DFT results

formula & method & γ_int [J/m²] \\
\hline
Ir/Ge(100) Schottky contact & r²SCAN & 0.181 \\
TiAl/AlSb(001) Schottky contact & r²SCAN & 0.981 \\
Sr/ZnTe(001) Schottky contact & r²SCAN & -4.06 \\
Cd on InGaAs2(001) & r²SCAN & 0.562 \\
TiGe2 on AlGaSb2(001) & r²SCAN & 1.03 \\
Ba on BAs(001) & r²SCAN & -2.62 \\
NiGa/GaAs(100) Schottky contact & r²SCAN & 0.981 \\
ZrGe2/GaAs(110) Schottky contact & r²SCAN & 0.617 \\
Cd on In2AsP(110) & r²SCAN & 0.449 \\
Lu/Si(111) Schottky contact & r²SCAN & -1.78 \\
Cd/AlP(110) Schottky contact & r²SCAN & 0.907 \\
RhSi on GaAs(110) & r²SCAN & 1.30 \\